{"formula": "Ba2Mg6In(100) surface", "sg": "C2/m", "case": "21.2 Å film", "xc": "hybrid DFT (HSE06)", "remark": "doubtful: it includes the strain energy of another functional's geometry", "surface energy per unit area [J/m2]": 0.47}
{"formula": "Sr2IrGe(110) surface", "sg": "Amm2", "case": "9.5 Å film", "xc": "DFT (r2SCAN)", "surface energy per unit area [J/m2]": 0.80}
{"formula": "ordered InP0.75Sb0.25", "sg": "P1", "case": "Sn on the In site (site 1 of 8), 1 in 16", "xc": "DFT (r2SCAN)", "remark": "doubtful", "net spin magnetic moment per cell [μB]": 0.332, "max. atomic spin moment m_s [μB]": 0.050}
{"formula": "Ni3P(001) surface", "sg": "Cmcm", "case": "6.6 Å film", "xc": "r²SCAN+rVV10", "E_vac − E_F [eV]": 4.01}